Calculated properties

ErMn6Sn6(10-13) surface in #191
functional: RPBE
work function: 4.34 eV